Calculated properties

formula & space group & system & functional & remark & result \\
\hline
adsorbate-free Ir (111) facet & - & C atom (in C2H6Si; bonded to 3 H and Si; one of 2 alike) of the adsorbed product of the step SiMe3* → SiMe2* + Me* (earlier: SiMe3(NMe2) dissociates at its bond to NMe2), areal coverage of 0.98 per square nanometer & r2SCAN ΔSCF on r2SCAN+rVV10 geometries & not checked against measurements; the product may have lower forms & C 1s core-level shift vs. C bound to 3 H and Si in gas-phase DMATMS after adding the work function of the adsorbate-free surface -0.77 eV; initial-state C 1s binding-energy shift vs. C bound to 3 H and Si in gas-phase (dimethylamino)trimethylsilane, after adding the adsorbate-free substrate's work function 1.54 eV; core-hole screening contribution to the C 1s BE shift with respect to C bonded to 3 H and one Si in the free Me3SiNMe2 molecule, with the pre-adsorption work function added -2.31 eV \\
electron-attachment-induced PF$_{3}$ loss from gas-phase W(PF$_{3}$)$_{2}$ giving W(PF$_{3}$)⁻ & - & - & B2GP-PLYP-D3(BJ)//ωB97X-D3(BJ) & not checked against measurements; a ground state's spin is unsure; spin-contaminated & 0 K thermochemical limit for the reaction 0.32 eV \\
theta-CuAl2 & I4/mcm & Cr on Cu's site & DFT (PBEsol) & not checked against measurements & change in defect formation energy at -1.5% volumetric strain under hydrostatic deformation 22 meV; change in defect formation energy at +1.5% volumetric strain under hydrostatic deformation -22 meV; strain-induced change in formation energy, (001) biaxial strain of -2% 107 meV; strain-induced change in formation energy, (001) biaxial strain of +2% -96 meV; formation energy relative to the unstrained crystal at -1% strain under [100] uniaxial stress 16 meV; formation energy relative to the unstrained crystal at +1% strain under [100] uniaxial stress -15 meV \\
Sc- and Nb-codoped o-HfO$_{2}$ (Pca2₁), Sc at 6.25% and Nb at 6.25% of the cation sublattice & - & zero external stress, random alloy modelled by one Hf$_{28}$Sc$_{2}$Nb$_{2}$O$_{64}$ SQS & r2SCAN+rVV10 & - & Q$_{Bader}$(Sc), mean 2.13 e; Q$_{Bader}$(Hf), mean 2.73 e; Q$_{Bader}$(Nb), mean 2.88 e; Q$_{Bader}$(O), mean -1.35 e \\